formula	space group	case	theory	remark	energy of substitution [eV]
HfZrTa2Se8	Cm	Sb substituting for Se (site 6 of 8), 1 in 16	HSE06	doubtful: it includes the strain energy of another functional's geometry	1.80
Mg2Zn3SSe4	Imm2, #44	Be_{Mg} (next to 4 Se), site fraction 1/10	r²SCAN	-	1.21
Ge3Si	R-3, #148	As_{Si}, site fraction 1/16	HSE06	-	0.12
Ga5AlAs5Sb	Cm	S substituting for Sb, 1 in 4	HSE06	doubtful: it includes the strain energy of another functional's geometry	0.09
B19 TiAu martensite	-	Hf_{Ti}, site fraction 1/16	HSE06	-	-0.06
tantalum tungsten selenide TaWSe4	P-6m2, #187	Mo_{W}, site fraction 1/4	rev-vdW-DF2	-	-0.41
Au7In6Sn2	R3	Ge substituting for Sn (10-fold site), 1 in 4	r2SCAN+SOC	doubtful: it includes the strain energy of another functional's geometry	0.24
melilite-type Sr2MgSi2O7	-	Rb_{Sr}, site fraction 1/8	r2SCAN+rVV10	-	5.86
intermetallic BaSrMg2Bi4	I4mm, #107	Sb_{Bi} (site 2 of 3), site fraction 1/20	PET-OMat-S (machine-learned potential)	-	-0.37
intermetallic CaMgAgGa	F-43m, #216	Li_{Ag}, site fraction 1/8	r²SCAN	-	0.00
hafnium tantalum vanadium carbide HfTaVC2	R3m, #160	Si_{C} (next to 3 Ta and 3 V), site fraction 1/14	TM	doubtful: it includes the strain energy of another functional's geometry	2.85
intermetallic CoPtNi3Al5	P4mm, #99	Hg_{Al} (site 5 of 5), site fraction 1/20	rVV10	doubtful: it includes the strain energy of another functional's geometry	2.40